Computed values

Q: What does r2SCAN give for MgRh5P [P4/mmm, tetragonal]?
A: The ρ_calc is 9.515 g/cm3, the mean nearest-neighbour distance is 2.475 Å, the unit cell dimension a is 3.925 Å, the unit cell dimension c is 6.456 Å and the mean first-shell distance at the Rh site is 2.595 Å.

Task: estimate the r²SCAN+rVV10 result for MgLu2SiO6 [R-3, rhombohedral].
Answer: calculated energy band gap 6.0 eV

Task: estimate the r²SCAN-L result for ScNb2O6 [P21/c].
Answer: DOS within ~0.4 eV of EF 0.412 states/eV per atom

Q: What does LDA give for Cr2BiTe6 [P-31m, trigonal] (spin-polarized, FM)?
A: The magnetic moment is 0.5 μB/atom.

Task: estimate the HSE06 result for AuGaS2 [I-42d, tetragonal].
Answer: V/N 21 Å³/atom

Q: What does SCAN give for KB2AsO6 [R-3, rhombohedral]?
A: The me* is 1.02 m₀.

Q: What does revTPSS give for Ni3Au2Zn3 [P-4m2, tetragonal] (uniaxial [001] strain of +1.5%)?
A: The DOS within ~0.2 eV of EF is 0.392 states/eV per atom, the strain energy Es is 0.364 meV per atom and the uniaxial stress (tension positive) is 1.699 GPa.

Task: estimate the M06-HF result for PbCdF4 [P4/mmm] (at 15 GPa).
Answer: calculated energy band gap 11.8 eV

Q: What does PBEsol give for EuFCl [P4/nmm, tetragonal] ([001] axis strained by +2%, remaining dimensions unchanged)?
A: The maximum spin magnetic moment on a single atom is 6.675 μB, the strain energy Es is 1.342 meV per atom and the uniaxial stress (tension positive) is 1.564 GPa.

Task: estimate the PET-OMAD-S (machine-learned potential) result for chalcopyrite CuAlS2 [I-42d].
Answer: Voigt–Reuss–Hill shear modulus 32.93 GPa, isotropic Young's modulus in the Voigt–Reuss–Hill (VRH) scheme 87.77 GPa, c11 113.2 GPa, c12 73.29 GPa, c13 74.69 GPa and c33 114.9 GPa

Task: estimate the LDA result for TiCu2Ga [Fm-3m].
Answer: DOS within ~0.2 eV of EF 0.417 states/eV per atom and mean carrier speed at the Fermi energy 5.011 10⁵ m/s

Q: What does r²SCAN+D3(BJ) give for C5F2BrI2N [P2_1/c, monoclinic]?
A: The calculated min. direct gap is 3.294 eV.